First-principles data

formula; case; theory; remark; Arrhenius activation energy of the reaction from the adsorbed state (250 °C) [eV]; log10 of the rate constant of the reaction from the adsorbed state in s⁻¹ (250 °C); log10 of the reverse rate constant in s⁻¹ (250 °C); log10 of the forward rate per site in s⁻¹, ignoring the reverse reaction (250 °C)
model SiOCH: methylated a-SiO2, 2.8 Si-CH3 nm⁻², 1.4 OH nm⁻²; reaction phenol → OPh* + H* (by O-H scission, opening one of the surface's Si-O bonds), 1.45 nm² surface unit cell, gas-phase pressure of 10 Pa; transition-state theory on rev-vdW-DF2//r2SCAN+rVV10; "this method missed its lab check on sticking probabilities; one patch of a glass that a learned potential made; the slab may have a lower form"; 1.11; 1.8; 3.8; -4.7